We ran r2SCAN+rVV10 on hexagonal wurtzite GaN with 4.17% anion-site P doping (Ga48P2N46 supercell, zero stress) (remark: not checked against measurements) and found that its static dielectric constant perpendicular to c at fixed strain is 9.87 and its ε33^S (static) is 11.01. When the reaction Al(CH3)2Cl2* + RuCl(CO)3* → Ru(CH3)Cl(CO)3* + Al(CH3)Cl2* on Al-terminated RuAl(100) is calculated with harmonic transition-state theory on RPBE//rev-vdW-DF2, the common logarithm of the rate constant of the forward reaction in s⁻¹ per site, at 200 °C and unit coverages is -6.3, the common logarithm of the rate constant of the forward reaction in s⁻¹ per site, at 300 °C and unit coverages is -2.8, the common logarithm of the rate constant of the forward reaction in s⁻¹ per site, at 400 °C and unit coverages is -0.3 and the base-10 logarithm of the per-site reverse rate constant in s⁻¹ at 300 °C and unit coverages is -1.2. We ran transition-state theory on HSE06-D3(BJ)//r2SCAN+rVV10 on the reaction N-H* + HfI4 → N-HfI3* + HI on AlN(0001) with three NH2 and one NH3 per four surface Al atoms (A = 1.00 nm², P = 10 Pa) (remark: r2SCAN+rVV10 missed its lab check on sticking probabilities; the polar slab has an unscreened field) and found that its activation energy of the reaction from the adsorbed state, from the local Arrhenius slope at 250 °C is 0.43 eV, its log10(k/s⁻¹) from the adsorbed state at 250 °C is 8.6 and its log10 γ (γ = reaction probability per collision) at 250 °C is 0.0. When the etch step (*Ge)2GeCl2 + Cl(g) → (*Ge)GeCl3 + *Ge• (Cl• breaking the Ge-Ge back bond; once the site has reacted with 1 Cl2) on mono-Cl-terminated Ge(100)-(2×1) (one Cl bonded to each dimer atom) (1.28 nm² surface cell) is calculated with rev-vdW-DF2//r2SCAN+rVV10 (remark: not checked against measurements; includes the strain of a crowded layer; without the halogen atom's spin-orbit coupling), the adsorption energy of the reactant in the initial state, negative when bound is -0.47 eV. We ran optB88-vdW//rev-vdW-DF2 on the reaction Al(CH3)2(Cp)* → Al(CH3)(Cp)* + CH3* on Al/Sc-terminated Al3Sc(111) (remark: the same calculation in rev-vdW-DF2 missed its lab check) and found that its transition-state energy relative to the adsorbed reactant is 0.46 eV and its apparent activation energy relative to the gas-phase reactant is -0.95 eV. When gaseous ZnBr⁻ (singlet, anion of: zinc monobromide) is calculated with ωB97X-D3(BJ), the Hirshfeld atomic charge of Zn is -0.33 e and the Hirshfeld atomic charge of Br is -0.67 e. When a neutral B atom on Ga's site in clean GaN(0001)-(2×2) with Ga adatoms (1.05 nm² surface cell) is calculated with rev-vdW-DF2//r2SCAN+rVV10 (remark: r2SCAN+rVV10 missed its lab check), the segregation energy from the fifth atomic layer to an adatom's place (negative if favourable) is 1.48 eV, the segregation energy from the fifth atomic layer to the top atomic layer (a site that bears an adatom) (negative if favourable) is -0.59 eV, the segregation energy from the fifth atomic layer to the top atomic layer (a threefold site) (negative if favourable) is -0.83 eV and the relative energy of the impurity in the third vs. the fifth atomic layer (negative if the third is more stable) is -0.14 eV. When substitutional F on the O site in amorphous In-Ga-O (In:Ga = 3:1) (where the host O had one 1.97 Å bond to Ga and three bonds to In of 2.12, 2.19 and 2.32 Å) is calculated with DFT (r2SCAN) (remark: a learned potential made the glass; not checked against measurements; one site in one model; in a larger cell the conduction band may take its electrons), the (+/-) defect level below the bottom of the conduction band is -1.35 eV.